Experiment gives unstrained HgI (I4/mmm) a density of 7.75 g/cm³ (specific gravity). Experiment gives unstrained HgI (HgCl type, I4/mmm) a = 4.93, c = 11.63 Å. Within r2SCAN+D3(BJ), moschelite (HgI) [I4/mmm] (-0.75% uniaxial strain along [100]) is found to have a lattice constant c of 11.77 Å, a ρ_calc of 7.579 g/cm^3, a mean nearest-neighbor separation of 2.697 Å, a distance from mercury to the closest atom in its first coordination shell of 2.626 Å, a longest center-to-vertex distance in the Hg coordination polyhedron of 2.767 Å and a mean strain normal to the load axis of 0.357 %.

Within AM05, AlIn5P6 [Cm] (remark: doubtful: it includes the strain energy of another functional's geometry) is found to have an E_form of -0.26 eV per atom.

CaCdF2I2 [R-3m] was studied in HSE06@PBE, where its computed smallest direct gap equals 4.308 eV.

A sheet of TiSSe was studied in vdW-DF-C09, where its directionally averaged hole effective mass (harmonic mean) equals 0.396 m₀.

GaIn2O6Sc [R3] was studied in DFT-PBE, where its total (electronic + ionic) dielectric constant equals 16.7.

CoMgAl4O8 [F-43m] was studied in HSE03, where its net magnetization equals 0.21 μB per atom.

C3Ge5 [P-43m] was studied in PET-OMat-S (machine-learned potential), where its polycrystalline shear modulus in the Voigt-Reuss-Hill approximation equals 88.96 GPa, its E_VRH equals 215.8 GPa, its elastic stiffness coefficient c11 equals 215.0 GPa, its elastic stiffness coefficient c12 equals 80.23 GPa and its elastic stiffness coefficient c44 equals 107.1 GPa.

Pb6SeTe5 [P2/m] (+4.5% shear strain between [100] and [001]) was studied in GLLB-SC, where its directionally averaged hole effective mass (harmonic mean) equals 0.118 m₀.

Within EAM (force field), Co9Fe [P-6m2] (at 6 GPa) is found to have an atomic volume of 10.8 Å³ per atom.

Within MACE-MPA-0 (machine-learned potential), Al2Ge3N8Zn3 [Pm] is found to have an atomic volume of 12.3 Å³ per atom.

Within PET-OMat-S (machine-learned potential), BiSb [P2/m] is found to have an E_form of 0.00 eV per atom.

Si4Sn [R-3m] (+1.2% biaxial strain in the (10-10) plane) was studied in GFN1-xTB (tight binding), where its atomic volume equals 24.0 Å³ per atom.